formula, space group, case, functional, remark, result
polar orthorhombic (Pca21) ZrO2 with Y on 6.25% of the cation sites and compensating vacancies on 1.56% of the O sites, -, "(111) film at +1% biaxial strain, one quasi-random Zr30Y2O63 cell", r²SCAN, not checked against measurements, lattice constant a 5.314 Å; lattice constant b 5.109 Å; lattice constant c 5.145 Å
"bare Si(100), with buckled dimers (p(2×2))", -, "C atom (bonded to H and 2 C, and to Si of the surface; one of 2 alike) of intact adsorbed pyrrole, coverage 0.85 per nm²", PBEsol ΔSCF on r²SCAN+rVV10 geometries, -, "core-level C 1s binding energy (from the vacuum level of the adsorbate-free surface, calibrated to one measured line) 289.22 eV"
"pseudomorphic Os on bare WC(0001), ending in W", -, -, rev-vdW-DF2, the same calculation in r2SCAN+rVV10 missed its lab check on wetting, "energy per atom to add monolayer 1 from the unstrained bulk metal (negative if it wets) -0.14 eV; energy per atom to add monolayer 2 from the unstrained bulk metal 0.52 eV; energy per atom to add monolayer 3 from the unstrained bulk metal 0.11 eV; change in surface energy from the first monolayer, against the bulk metal -0.32 J/m²; binding energy per atom of the first monolayer against free atoms (positive if bound) 8.86 eV"
Ge dangling bond backed by two Si and one Ge near the interface of SiO2 on relaxed Si0.5Ge0.5(001), -, "1.4 Å into the Si0.5Ge0.5 from interface 1, total charge 0, reaction: Ge• + H2 → Ge-H + H", r²SCAN, "one path at one site in one model; the released atom ends up bonded, not free; only H's modes are counted; the same calculation in HSE06 missed its lab check", zero-point correction to the forward barrier (with hydrogen) -0.151 eV; zero-point correction to the forward barrier (with deuterium) -0.107 eV; zero-point correction to the reverse barrier (with hydrogen) -0.186 eV; zero-point correction to the reverse barrier (with deuterium) -0.131 eV; zero-point correction to the reaction energy (with hydrogen) 0.035 eV; zero-point correction to the reaction energy (with deuterium) 0.025 eV
amorphous Si3N4 with surface densities of 4.3 NH2 and 4.3 NH per nm², -, "Si2Cl6 adsorbed, 1.16 nm² cell", transition-state theory on r²SCAN+rVV10, not checked against measurements; includes a surface proton's move; one patch of a glass that a learned potential made; the slab has a lower form, Arrhenius activation energy of molecular desorption (250 °C) 1.14 eV; log10 of the prefactor of molecular desorption in s⁻¹ (250 °C) 19.1; log10 of the rate constant of molecular desorption in s⁻¹ (150 °C) 5.5; log10 of the rate constant of molecular desorption in s⁻¹ (250 °C) 8.1; log10 of the rate constant of molecular desorption in s⁻¹ (350 °C) 9.9; log10 of the rate constant of molecular desorption in s⁻¹ (450 °C) 11.1
the reaction C2H2* → 2 CH* on Si-terminated Mo3Si(110), -, -, optB88-vdW//rev-vdW-DF2, the same calculation in rev-vdW-DF2 missed its lab check, activation barrier from the adsorbed reactant 1.02 eV; energy of the transition state relative to the gas-phase reactant -1.18 eV
electron-attachment-induced fragmentation of vapor-phase IrHCl2 into IrHCl⁻ and neutral Cl, -, -, B2GP-PLYP-D3(BJ)//ωB97X-D3(BJ), not checked against measurements, thermochemical threshold energy at 0 K 1.07 eV
Al dopant at the fcc-Cu Σ19[1-10](331) STGB, -, one solute atom per 1.11 nm², RPBE, the same calculation in r2SCAN missed its lab check, segregation energy from a substitutional site in bulk Cu (negative if bound) (most stable site) -0.06 eV
elementary step H2O(ads) + Cl(ads) → HCl(ads) + OH(ads) on tetragonal MoSi2(112) with Si termination, -, -, harmonic transition-state theory on rev-vdW-DF2, this method missed its lab check on barriers; a lower minimum lies just before the saddle, "log10 of the forward rate constant in s⁻¹ (200 °C, per site at unit coverages) 10.4; log10 of the forward rate constant in s⁻¹ (300 °C, per site at unit coverages) 10.6; log10 of the forward rate constant in s⁻¹ (400 °C, per site at unit coverages) 10.8"
Si-O cleavage by aqueous HF/CH3COOH in a Si(OSiH3)2F-OSiH3 cluster representing SiO2, -, "3 further explicit waters, etchant at 1 mol/L, its parts already together, associative path", LC-ωPBE-D3(BJ)/SMD//B3LYP-D4, this method missed its lab check, "Gibbs energy barrier at 25 °C (largest rise from the reactants or any minimum reached first) 47.8 kJ/mol; log10 of the Eyring rate per bond in s⁻¹ (25 °C, 1 mol/L of preassociated etchant) 4.4"
the gas-phase ligand exchange GeCl4 + Al(CH3)3 → GeCl3CH3 + Al(CH3)2Cl, -, -, transition-state theory with Eckart tunneling on r²SCAN-D4//ωB97X-D3(BJ), not checked against measurements, "log10 of the rate constant in cm³ molecule⁻¹ s⁻¹ (100 °C, high-pressure limit) -21.3; log10 of the rate constant in cm³ molecule⁻¹ s⁻¹ (200 °C, high-pressure limit) -19.9; log10 of the rate constant in cm³ molecule⁻¹ s⁻¹ (300 °C, high-pressure limit) -19.0; log10 of the rate constant in cm³ molecule⁻¹ s⁻¹ (400 °C, high-pressure limit) -18.4"
complex formed by HfI4 and Si(O)(OSiH3)2 before they react in the gas phase to yield Hf(OSiI(OSiH3)2)I3, -, "singlet; second reactant: a molecular model of a silanone, which is an Si=O; surface modeled: silica", ωB97X-D3(BJ), -, Hf-I distance (bond that the reaction breaks) 2.92 Å; Hf-I Mayer bond order (bond that the reaction breaks) 0.62; Hf-O distance (bond that the reaction forms) 4.55 Å; Hf-O Mayer bond order (bond that the reaction forms) 0.00; Si-I distance (bond that the reaction forms) 2.53 Å; Si-I Mayer bond order (bond that the reaction forms) 0.77
a-SiO2 substrate with 4.1 Si-CH3 sites per square nanometre, -, "Mo(CO)6 adsorbed, 1.45 nm² cell", optB88-vdW//r²SCAN+rVV10, not checked against measurements; one patch of a glass that a learned potential made; the slab may have a lower form, molecular adsorption energy (negative if bound) -0.70 eV
formation of Ni(TMEDA)Cl* and AlH2Cl* from Ni(TMEDA)Cl2* and AlH2* over Al/Ni-terminated NiAl(110), -, tmeda: tetramethylethylenediamine, optB88-vdW//rev-vdW-DF2, "the same calculation in rev-vdW-DF2 missed its lab check; the saddle is only one stage's, and another may be higher; DFT didn't follow the whole path", activation barrier from the separately adsorbed reactants 0.07 eV
monoclinic ZnGaInO4, #10, "zinc on the gallium site next to zinc on the gallium site, with its cations ordered, in its lowest form at each charge", HSEsol, the supercell may bias an open shell's anisotropy; not checked against measurements, "lowest principal value of the elastic dipole (positive if it expands the crystal) (charge +1, Fermi level at the valence band top) 3.6 eV; middle principal value of the elastic dipole (positive if it expands the crystal) (charge +1, Fermi level at the valence band top) 6.7 eV; highest principal value of the elastic dipole (positive if it expands the crystal) (charge +1, Fermi level at the valence band top) 7.2 eV"
free pair of neutral zirconium and cadmium atoms, -, "lowest electronic state found, the interaction energy over the bare nuclei's repulsion", scalar-relativistic r²SCAN, not checked against measurements, screening function (0.7 Å apart) 0.0242; screening function (0.8 Å apart) 0.0164; screening function (0.9 Å apart) 0.0112; screening function (1 Å apart) 0.00777